Simulation summary

bare InP(110), surface In atom (bonded to 3 P, and to O of the adsorbate; 0.5 Å below the adsorbate-free surface's top heavy atom) beside intact adsorbed EtOH, coverage 0.68 per nm² by PBEsol ΔSCF on r²SCAN+rVV10 geometries (remark: its lab check passed, but had no case like this) -> In 3d5/2 binding energy shift relative to the substrate peak 0.09 eV